Task: estimate the r2SCAN result for Cs2AlHF4 (P4/mmm).
Answer: formation energy from the elements -2.86 eV per atom

Q: What does r2SCAN give for a Mg(Ag) center in AgInGa5 (P4/mmm, tetragonal) (1 in 8)?
A: The DOS near E_F (about ±0.4 eV) is 0.349 states/eV per atom.

Task: estimate the r2SCAN result for SiGe (P21/m, monoclinic).
Answer: theoretical widest DOS gap near the Fermi level E_F 0.712 eV and theoretical energy separation between the highest filled and lowest empty states 0.712 eV
Experimentally, Si0.5Ge0.5 (alloy, amorphous) has an optical gap of 1.43 eV (film, hydrogenated a-Si,Ge:H, about 50 at.% Ge, magnetron sputtered, Tauc plot).

Q: What does HISS+SOC give for the (010) surface of CsSnFBr2 (P21/m) (6.6 Å film) (remark: doubtful: the cells may differ in a second way, such as a distortion that only some of them made, so their differences needn't come from the stated change)?
A: The ionisation energy is 6.67 eV.

Q: What does r²SCAN+D3(BJ) give for a sheet of Ta2W3S10 (Cm) (2 layers)?
A: The DOS near E_F (about ±0.2 eV) is 0.302 states/eV per atom.

Task: estimate the r²SCAN+SOC result for SrV3O8 (C2/m).
Answer: total magnetic moment per atom 0.08 μ_B/atom

Task: estimate the HSE06 result for Ge substituting for O (next to 1 Sn) in Ruddlesden-Popper Ba2SnO4 (I4/mmm) (1 in 20).
Answer: energy of substitution 7.50 eV

Q: What does HSE12s give for a neutral N interstitial in LaRuPd2Al4 (R-3m) (32-atom cell)?
A: The DOS near E_F (about ±0.4 eV) is 0.294 states/eV per atom.

Task: estimate the HSE06 result for WPd2Ag(110) surface (P4/mmm, tetragonal) (7.9 Å film).
Answer: workfunction 4.34 eV

Task: estimate the r²SCAN+SOC result for In7Te (Fm-3m).
Answer: DOS near E_F (about ±0.4 eV) 0.424 states/eV per atom

Q: What does PET-OMat-S (machine-learned potential) give for CoGaGe (F-43m, cubic)?
A: The formation energy from the elements is -0.16 eV per atom.

Q: What does r2SCAN give for Si substituting for Cu (site 1 of 2) in Cu3SbS4 (Pmn21) (1 in 12)?
A: The DOS near E_F (about ±0.4 eV) is 0.430 states/eV per atom.